First-principles data

| Formula | Symmetry | Theory | Result |
|---|---|---|---|
| cubic RbW | Pm-3m | GGA-PBEsol | density 9.498 g cm⁻³; mean NN distance 3.127 Å; average nearest-neighbor distance around Rb (CN = 8) 3.127 Å; average nearest-neighbor distance around W (CN = 8) 3.127 Å |
| orthorhombic NbMoN$_2$ | Imm2 | GGA-PBEsol | density 8.775 g cm⁻³; mean NN distance 2.180 Å; length of lattice vector a 2.899 Å; lattice parameter b 5.662 Å; lattice parameter c 5.000 Å; average distance from the Nb site to its 6 nearest neighbors 2.189 Å |